Crystal, Space group, System, Functional, Remark, Result, experiment
nickel, "Fm-3m, #225", "(132) facet, stepped surface with (111) terraces, unreconstructed", r2SCAN+rVV10 on rescaled PBEsol geometries, not checked against measurements, vacuum work function 4.49 eV, Ni (Fm-3m): work function 5.2 eV
Pt, Fm-3m, "(301) surface, unreconstructed, vicinal to (100)", RPBE on rescaled PBEsol geometries, not checked against measurements, vacuum work function 5.28 eV, Pt (Fm-3m): work function 5.3 eV (in vacuum)
copper, "Fm-3m, #225", "decohesion at a (100) layer of nickel atoms substituting for copper, 3.92 Ni atoms/nm² (1 per 4 primitive surface cells), charge-neutral supercell, cleaved between atomic layers 1.79 Å apart, Ni on the relaxed cleavage surface", DFT-r2SCAN, -, vacuum work function (of the face with Ni) 4.69 eV, -
wolfram, "Im-3m, #229", "(901) facet, stepped surface with (100) terraces, unreconstructed", DFT-PBEsol, not checked against measurements, vacuum work function 4.18 eV, W (Im-3m): work function 4.6 eV